| Crystal | System | Theory | Remark | Ionic polarization from formal charges [μC/cm²] |
|---|---|---|---|---|
| perovskite-type CaTiO3 in which sodium replaces 2 of the calcium atoms and tantalum replaces 2 of the titanium atoms in 8 formula units | SQS, no configurational averaging, zero stress, space group: P1, pseudocubic axes: a ≤ b ≤ c | DFT-LDA | not checked against measurements; the perovskite cell's tilts and polarity may come from its cation order; the cell is polar, so this may be a frozen ferroelectric's response; includes local shifts around the defects | 13.4 |